{"compound": "Zr2As3PS12", "space_group": "No. 6", "method": "DFT (PBE)", "remark": "doubtful", "static dielectric constant ε0": 12.5}
{"compound": "CrBr2Cl", "system": "2D slab", "method": "DFT (PBE)", "net magnetic moment μ [μB per atom]": 0.75}
{"compound": "InGa2Al3P6", "space_group": "No. 157", "system": "neutral In-on-Al antisite defect (InAl), calculated in a cell of 36 atoms", "method": "HSE06@PBE", "computed widest band gap in the vicinity of the Fermi level [eV]": 2.407, "computed energy gap between occupied and unoccupied states [eV]": 2.407}
{"compound": "lithium tetrachlorogallate", "space_group": "No. 12", "system": "2D slab, 2-layer stack", "method": "PET-OMAD-S+D3(BJ) (machine-learned potential)", "cleaving energy [J/m2]": 0.29}